Formula; Symmetry; Case; Theory; Result
Co; P63/mmc; step along [-12-10] (that of faces tilted towards (0001)) on the (10-11) surface, unreconstructed, terrace ending in a close pair of planes, one layer high, from the vicinal (10-12) surface with terraces 5.5 Å wide, lowest-energy edge termination in PBEsol, whose least coordinated atom is Co with 7 neighbours; GGA-PBEsol; "lowering of the step energy by relaxation (per period) 43 meV; number of missing neighbours per period (within 2.92 Å, beyond the terraces') 1.44; step period 2.45 Å; step height 1.87 Å"
cubic TiN; Fm-3m; densely packed B-step with triangular microfacets on the Ti termination of the (111) surface, monolayer-high unreconstructed step from the (331) vicinal surface, terrace width 6.0 Å, most stable edge termination in PBEsol for μ midway between the elemental limits, lowest-coordinated edge atom Ti (CN 3), N excess of 0.67 atoms per step period over bulk plus terraces; GGA-PBEsol; "lowering of the step energy by relaxation (per period) 314 meV; number of missing neighbours per period (within 2.53 Å, beyond the terraces') 0.00; step period 2.98 Å; step height 2.43 Å"
cubic W; Im-3m; step along the [01-1] direction, of the type produced by an offcut toward (111), on the (211)-oriented surface, vicinal model: unreconstructed (855), single-height steps, terrace width = 11.8 Å; GGA-PBEsol; "lowering of the step energy by relaxation (per period) 154 meV; number of missing neighbours per period (within 3.28 Å, beyond the terraces') 1.33; step period 4.46 Å; step height 1.29 Å"